We ran r²SCAN+rVV10 on the reaction Ta-O-H* + AlMe3 → Ta-O-AlMe2* + CH4 (next cycle's ligand exchange; following O-H* + TaCl5 → O-TaCl4* + HCl and then O-TaCl4* + H2O → O-TaCl3(OH)* + HCl and then O-TaCl3(OH)* + H2O → O-TaCl2(OH)2* + HCl and then O-TaCl2(OH)2* + H2O → O-TaCl(OH)3* + HCl and then O-TaCl(OH)3* + H2O → O-Ta(OH)4* + HCl; the grafted Ta is bonded to one O and one OH of the surface) on α-cristobalite SiO2(101) with 4.9 single silanols per nm² (1.63 nm² cell) and found that its highest occupied level of the slab (after the step, with any gaseous product gone, relative to vacuum) is -6.24 eV, its lowest unoccupied level of the slab (after the step, with any gaseous product gone, relative to vacuum) is -2.28 eV and its change in the cell's outward dipole (after the step, with any gaseous product gone, from the surface before the step) is -0.25 e Å.